First-principles data

Q: What does LDA+SOC give for Pb3Si4Ge7 in R3m?
A: The DOS near E_F (about ±0.4 eV) is 0.185 states/eV per atom.

Task: estimate the PBEsol result for K2CrO2 in P-3m1.
Answer: lowest zone-center optical phonon frequency (negative if imaginary) -84.34 cm⁻¹

Q: What does r2SCAN give for NbVSi in P4/nmm?
A: The cell volume per atom is 14.7 Å^3/atom.

Q: What does HSE12s give for Ti3Rh2NiGaAl2 in Amm2?
A: The DOS near E_F (about ±0.2 eV) is 0.111 states/eV per atom.

Q: What does GAM give for YCd2PO6 in R-3?
A: The mean high-frequency relative permittivity is 4.452, the mean long-wavelength refractive index is 2.110 and the double refraction (n_e − n_o) is -0.062.

Task: estimate the r2SCAN result for Os2S5 in C2/m.
Answer: average S-site bond length (first coordination sphere) 2.343 angstrom

Task: estimate the r2SCAN result for Zr2PdAl3 in R-3m.
Answer: resistivity ρ at 300 K 38.8 uOhm cm

Task: estimate the LDA result for CeRuAsO in P4/nmm.
Answer: magnetic moment per atom 0.14 μ_B/atom

Q: What does HSE06 give for BaLaZn2Si2 in P-3m1?
A: The bulk modulus is 60 GPa.

Task: estimate the MACE-MPA-0 (machine-learned potential) result for Nb3N2 in R-3c.
Answer: cell volume per atom 12.6 Å^3/atom

Task: estimate the PBEsol+DMFT result for SrRh3Sn2 in P6mm.
Answer: largest local d moment surviving at long times in the paramagnet 0.017 Bohr magnetons, maximum instantaneous local moment of a d shell 1.105 Bohr magnetons and mass enhancement m*/m 1.106

Q: What does HSE06 give for VW2Mo5 in I4/mmm?
A: The DOS near E_F (about ±0.2 eV) is 0.433 states/eV per atom, the isotropic shear modulus μ (Hill approximation) is 130.7 GPa, the Hill Young's modulus E_H is 340.5 GPa, the elastic tensor component C11 is 457.2 GPa, the elastic tensor component C12 is 232.9 GPa and the elastic tensor component C13 is 172.2 GPa.

Q: What does PBEsol give for SnGe4Si in Imm2 (at 4.5 GPa) (remark: without LO-TO splitting)?
A: The ω_max(Γ) is 388 cm⁻¹.

Task: estimate the HSE06 result for Ga3Al3B2As8 in R3m.
Answer: calculated energy gap 0.87 eV

Task: estimate the HSEsol result for K3MgCdBiO6 in C2.
Answer: cell volume per atom 14.0 Å^3/atom

Task: estimate the HISS result for Zr2AgAuZn2 in P-6m2 (at 7.5 GPa).
Answer: DOS near E_F (about ±0.2 eV) 0.488 states/eV per atom

Q: What does HSE06 give for ScRh5 in Cmmm?
A: The DOS near E_F (about ±0.4 eV) is 0.798 states/eV per atom.

Task: estimate the r2SCAN result for BaCaIr2Ge6 in Amm2 (at 3 GPa).
Answer: longest Ca bond length in the first coordination shell 3.497 angstrom and relative volume change -2.905 %

Task: estimate the HISS result for Sr2N2H in C2/c.
Answer: cell volume per atom 17.7 Å^3/atom

Q: What does HSE06 give for Zr2N2Se in P63/mmc (-0.5% biaxial strain in the (0001) plane)?
A: The calculated lowest direct bandgap is 2.519 eV, the strain energy is 0.823 meV/atom and the half-trace of the in-plane stress tensor (compression negative) is -1.759 GPa.

Q: What does PBEsol give for Ti2HfCN2 in I4/mmm?
A: The DOS near E_F (about ±0.2 eV) is 0.368 states/eV per atom, the isotropic shear modulus μ (Hill approximation) is 196.4 GPa, the Hill Young's modulus E_H is 476.4 GPa, the elastic tensor component C11 is 503.2 GPa, the elastic tensor component C12 is 178.5 GPa and the elastic tensor component C13 is 120.6 GPa.

Task: estimate the r2SCAN result for Cu4TiTe4 in I-42m (uniaxial strain ∥ [110]: +1.5%).
Answer: average lateral strain -0.370 %

Task: estimate the PBEsol+DMFT result for MnFe3Al2 in Cmmm.
Answer: largest local d moment surviving at long times in the paramagnet 1.929 Bohr magnetons, maximum instantaneous local moment of a d shell 2.592 Bohr magnetons and mass enhancement m*/m 2.909

Task: estimate the PBEsol result for SrZrP2O8 in P-3.
Answer: elastic tensor component C13 32.47 GPa, elastic tensor component C33 93.85 GPa, elastic tensor component C44 46.98 GPa, Poisson's ratio (Voigt–Reuss–Hill average) 0.255, polycrystalline longitudinal sound velocity 5.837 km s⁻¹ and transverse elastic wave velocity in the polycrystal 3.347 km s⁻¹